[DFT (r2SCAN)] Sc3Ge4 (Cmcm): bulk modulus = 91 GPa
[DFT (r2SCAN)] LaPd2Ga3 (P6/mmm): bulk modulus = 113 GPa